First-principles data

| Formula | Symmetry | Case | Theory | Remark | Result |
|---|---|---|---|---|---|
| tetragonal RhPt2Zn3 | P4/mmm, #123 | - | r2SCAN | - | E_form -0.57 eV atom⁻¹ |
| tetragonal Fe8Si | I4/mmm, #139 | (101) surface plane, 9.3 Å film | vdW-DF-cx | doubtful: it includes the strain energy of another functional's geometry | surface energy σ 3.57 J m-2 |
| tetragonal Sc12In3Sn | P4/mmm, #123 | - | HSE12s | - | density of states within about 0.4 eV of the Fermi energy 1.294 states/eV per atom |
| MgZnS2 | P-4m2 | Ga substituting for Mg, 1 in 8 | LDA | - | computed largest gap near EF 1.877 eV; computed E_LUMO − E_HOMO 0.000 eV |
| tetragonal MgCdSSe | P4/mmm, #123 | (110) surface plane, 10.9 Å film | PBEsol+D3(BJ) | - | electron affinity 4.96 eV |
| BaThP2O8 | C2/c | neutral O vacancy (site 2 of 4), 48-atom cell | HSE06 | - | computed largest gap near EF 5.210 eV; computed E_LUMO − E_HOMO 5.210 eV |
| trigonal ZrCl | P-3m1, #164 | ultrathin sheet, 1 layer | r²SCAN+D3(BJ) | - | cleaving energy 0.33 J m-2 |
| monoclinic Nb4Co3Ni3Al2 | Pm, #6 | - | r2SCAN | doubtful: the cell and its end members may not have kept one structure | ΔE_mix vs. P63/mmc Nb2Co3Al and P63/mmc Nb2Ni3Al -8.763 meV atom⁻¹ |
| rhombohedral KLaIn2Cl6 | R3, #146 | Se substituting for Cl (site 2 of 2), 1 in 18 | HSE06 | doubtful: it includes the strain energy of another functional's geometry | energy of substitution 2.12 eV |
| tetragonal Pt4Ni3Ga | I4/mmm, #139 | (100) surface plane, 9.6 Å film | HSE06 | doubtful: the cells may be in different spin or electronic states, so their differences needn't come from the stated change | work function Φ 4.72 eV |
| orthorhombic Ti5TaRu6 | Immm, #71 | (001) surface plane, 13.0 Å film | PBEsol | - | work function Φ 4.57 eV |
| monoclinic In2MnNiO6 | P21/c, #14 | (010) surface plane, 10.6 Å film | PBEsol | - | magnetic moment 0.50 μB/atom |
| orthorhombic Ba3SrSe3Te | Immm, #71 | - | PBEsol | - | volume 35.8 A^3/atom |
| A15 Cr3Rh | Pm-3n, #223 | Fe substituting for Cr, 1 in 24 | PBEsol | doubtful | a 4.573 angstrom; average distance from the impurity site to the 14 nearest atoms 2.646 angstrom; atomic volume change ΔΩ/Ω0 -0.018 % |
| rhombohedral W7Cr6 | R-3m, #166 | (10-11) surface plane, 4.1 Å film | HSE06 | doubtful: it includes the strain energy of another functional's geometry | surface energy σ 2.63 J m-2 |
| tetragonal MgBi2O6 | P42/mnm, #136 | Cr substituting for Bi, 1 in 8 | r²SCAN+rVV10 | - | energy of substitution -2.17 eV |